Computed values

## (100) IrZrSi surface [No. 62], 9.8 Å slab
HISS+SOC results
remark: doubtful: it includes the strain energy of another functional's geometry
surface formation energy: 2.73 J m-2